First-principles data

PBE predicts that a neutral Sn-on-Ge antisite in Sn2GeSi in R3m (28-atom cell, from the pure elements) has an E_f of 0.2 eV. MACE-MPA-0 (machine-learned potential) predicts that a neutral Pt vacancy in TiPtSe4 in P-3m1 (24-atom cell, from the pure elements) (remark: doubtful: it includes the strain energy of another functional's geometry) has an E_f of 2.8 eV. PBEsol predicts that a (010)-oriented Sb2SeTe2 surface in #12 (8.4 Å film) has an electron affinity of 4.3 eV. PBEsol predicts that the (001) surface of SrNiO2 in Cmcm (7.4 Å film) has a mean nearest-neighbour distance of 2.006 Å, a slab thickness between the outermost nuclei of 5.662 Å and a shortest interatomic distance of 1.811 Å. PBE+D3(BJ) gives Cl(I) in FeOCl-type titanium nitride iodide (1 in 8) an a-axis lattice constant of 3.470 Å, a length of lattice vector b of 3.939 Å, a unit-cell edge length c of 8.841 Å, a mean distance between the dopant and its 2 nearest neighbours of 2.488 Å and a relative variation of the volume per atom of -1.378 %. PBEsol predicts that a (0001)-oriented Ni9Al2Ge surface in #164 (12.2 Å film) (remark: doubtful) has an electronic density of states near the Fermi level (within about 0.2 eV) of 1.146 states/eV per atom, a highest spin magnetic moment among all atomic sites of 0.001 μB and a spin polarization near the Fermi level of -33.16 %. HSE06@PBE gives 2H-aluminum monophosphide a computed electronic band gap of 2.7 eV. When AlP (phase not stated) is measured, the band gap is 2.45 eV (approximate). PBEsol gives a (11-20)-oriented CdBe4S3Se2 surface in #160 (7.2 Å film) an E_surf of 0.4 J/m².